{"compound": "amorphous Si2N2O", "method": "r2SCAN+rVV10", "remark": "a learned potential made the glass", "material density [g/cc]": 2.85}
{"compound": "amorphous Fe-P-B (15 at.% P and 8 at.% B, balance Fe)", "method": "r²SCAN", "remark": "a learned potential made the glass", "material density [g/cc]": 7.124, "CN_avg": 12.2, "average bond distance [Å]": 2.522, "energy of formation [eV atom⁻¹]": -0.090}
{"compound": "amorphous Ti53Ta47", "method": "r²SCAN", "remark": "a learned potential made the glass", "material density [g/cc]": 10.288, "CN_avg": 12.494, "average bond distance [Å]": 2.940, "energy of formation [eV atom⁻¹]": 0.150}
{"compound": "amorphous Te-Ge-Se (15 at.% Ge and 15 at.% Se, balance Te)", "method": "r2SCAN+rVV10", "remark": "a learned potential made the glass", "material density [g/cc]": 5.277, "Young's modulus (Y) [GPa]": 18.406, "CN_avg": 2.413, "average bond distance [Å]": 2.670, "energy of formation [eV atom⁻¹]": 0.040}
{"compound": "amorphous LaSiMgTiON (14.8 at.% La, 14.8 at.% Si, 9 at.% Mg, 2.5 at.% Ti, 45.4 at.% O and 13.6 at.% N)", "method": "a learned potential", "mass density ρm [g/cc]": 4.447, "number density (ρN) [atoms/nm³]": 71.966, "average coordination number of the cations": 5.383}
{"compound": "amorphous MgSiON (21.8 at.% Mg, 19.3 at.% Si, 56 at.% O and 2.9 at.% N)", "method": "a learned potential", "mass density ρm [g/cc]": 2.702, "number density (ρN) [atoms/nm³]": 81.012, "average coordination number of the cations": 4.436}
{"compound": "amorphous Mo-Si (37 at.% Si, balance Mo)", "method": "r²SCAN", "remark": "a learned potential made the glass", "material density [g/cc]": 7.97}
{"compound": "amorphous Te-Se-Ge-As (29 at.% Se, 15 at.% Ge and 10 at.% As, balance Te)", "method": "r2SCAN+rVV10", "remark": "a learned potential made the glass", "material density [g/cc]": 4.99}
{"compound": "amorphous Ge32Sb16Se31Te21", "method": "r2SCAN+rVV10", "remark": "a learned potential made the glass", "material density [g/cc]": 5.247, "Young's modulus (Y) [GPa]": 26.134, "CN_avg": 2.847, "average bond distance [Å]": 2.621, "energy of formation [eV atom⁻¹]": -0.058}
{"compound": "amorphous Te-Se-Ge (31 at.% Se and 20 at.% Ge, balance Te)", "method": "r2SCAN+rVV10", "remark": "a learned potential made the glass", "material density [g/cc]": 5.022, "Young's modulus (Y) [GPa]": 17.963, "CN_avg": 2.483, "average bond distance [Å]": 2.574, "energy of formation [eV atom⁻¹]": -0.032}
{"compound": "amorphous tantalum hafnium lanthanum niobium oxide (Ta0.48Hf0.26La0.15Nb0.11O2.22)", "method": "r2SCAN+rVV10", "remark": "a learned potential made the glass", "material density [g/cc]": 7.60}
{"compound": "amorphous Ga40Sn40In20 oxide", "method": "r2SCAN+rVV10", "remark": "a learned potential made the glass", "material density [g/cc]": 6.232, "Young's modulus (Y) [GPa]": 126.262, "average coordination number of the cations": 5.368, "average bond distance [Å]": 2.029, "energy of formation [eV atom⁻¹]": -1.844}
{"compound": "amorphous Se-Ge-S (29 at.% Ge and 25 at.% S, balance Se)", "method": "r2SCAN+rVV10", "remark": "a learned potential made the glass", "material density [g/cc]": 3.60}
{"compound": "amorphous tantalum barium germanium oxide (Ta0.75Ba0.13Ge0.12O2.245)", "method": "r2SCAN+rVV10", "remark": "a learned potential made the glass", "material density [g/cc]": 7.03}
{"compound": "amorphous gallium tin zinc zirconium oxide (Ga0.5Sn0.23Zn0.18Zr0.09O1.57)", "method": "r2SCAN+rVV10", "remark": "a learned potential made the glass", "material density [g/cc]": 5.66}
{"compound": "amorphous Te-Se-Ge (35 at.% Se and 15 at.% Ge, balance Te)", "method": "r2SCAN+rVV10", "remark": "a learned potential made the glass", "material density [g/cc]": 5.01}
{"compound": "amorphous Ti-Ta-Ni (33 at.% Ta and 8 at.% Ni, balance Ti)", "method": "r²SCAN", "remark": "a learned potential made the glass", "material density [g/cc]": 9.006, "CN_avg": 12.382, "average bond distance [Å]": 2.900, "energy of formation [eV atom⁻¹]": 0.077}
{"compound": "amorphous Se-Ge-Te (17 at.% Ge and 9 at.% Te, balance Se)", "method": "r2SCAN+rVV10", "remark": "a learned potential made the glass", "material density [g/cc]": 4.37}
{"compound": "amorphous Te-S-Ge-In (12 at.% S, 9 at.% Ge and 7 at.% In, balance Te)", "method": "r2SCAN+rVV10", "remark": "a learned potential made the glass", "material density [g/cc]": 5.33}
{"compound": "amorphous SiAlON (25.8 at.% Si, 13.3 at.% Al, 39.6 at.% O and 21.3 at.% N)", "method": "r2SCAN+rVV10", "remark": "a learned potential made the glass", "material density [g/cc]": 2.80}
{"compound": "amorphous hafnium niobium lanthanum oxide (Hf0.73Nb0.17La0.1O2.035)", "method": "r2SCAN+rVV10", "remark": "a learned potential made the glass", "material density [g/cc]": 8.20}
{"compound": "amorphous Se-As-Sb-Te (21 at.% As, 16 at.% Sb and 13 at.% Te, balance Se)", "method": "r2SCAN+rVV10", "remark": "a learned potential made the glass", "material density [g/cc]": 4.99}
{"compound": "amorphous Si76Ga24 oxide", "method": "r2SCAN+rVV10", "remark": "a learned potential made the glass", "material density [g/cc]": 2.727, "Young's modulus (Y) [GPa]": 65.014, "average coordination number of the cations": 3.995, "average bond distance [Å]": 1.665, "energy of formation [eV atom⁻¹]": -2.739}
{"compound": "amorphous Ni-P-Al (13 at.% P and 5 at.% Al, balance Ni)", "method": "r²SCAN", "remark": "a learned potential made the glass", "material density [g/cc]": 8.18}